DFT results

r²SCAN on HSE06 geometries gives a substitutional Co impurity (Co_Ge) in diamond-cubic germanium (at the measured lattice, charge -2, spin 3/2, about Td symmetry, nucleus: Ge with 4 Ge at 2.44 to 2.46 Å, 10.11 Å from the atom with the most spin, mean of 12 alike) (remark: the isotropic part lacks core polarization) an isotropic ⁷³Ge hyperfine constant of -1.32 MHz and a ⁷³Ge anisotropic hf coupling A_aniso (A∥ = A_iso + 2A_aniso) of -0.06 MHz.
r²SCAN on HSE06 geometries gives the Al–F complex (Al_Ge–F_O) in alpha-quartz germanium(IV) oxide [P3121] (charge +1, spin 1/2, about C1 symmetry, nucleus: Ge with 4 O at 1.73 to 1.75 Å, 4.03 Å from the atom with the most spin) (remark: HSE06, which gave the structure, may spread the hole too far; the isotropic part lacks core polarization) an isotropic ⁷³Ge hyperfine constant of 4.63 MHz and a ⁷³Ge anisotropic hf coupling A_aniso (A∥ = A_iso + 2A_aniso) of -0.08 MHz.
DD-PBE0 on HSE06 geometries predicts that Ni incorporated on the Si sublattice (Ni_Si) in zincblende SiGe (an ordered alloy, charge -2, spin 1, about C3v symmetry, nucleus: Ge with 4 Si at 2.40 to 2.41 Å, 6.05 Å from the atom with the most spin, mean of 6 alike) (remark: the isotropic part lacks core polarization) has an isotropic ⁷³Ge hyperfine constant of -5.37 MHz and a ⁷³Ge anisotropic hf coupling A_aniso (A∥ = A_iso + 2A_aniso) of -0.64 MHz.
r²SCAN on HSE06 geometries gives the Ge–vacancy complex (Ge_Al–Va_N) in wurtzite aluminium nitride [P63mc] (charge -3, spin 1/2, about Cs symmetry, nucleus: Ge with 3 Al at 2.34 to 2.37 Å, part of the defect and with the most spin) (remark: the isotropic part lacks core polarization) an isotropic ⁷³Ge hyperfine constant of -359 MHz and a ⁷³Ge anisotropic hf coupling A_aniso (A∥ = A_iso + 2A_aniso) of -15.2 MHz.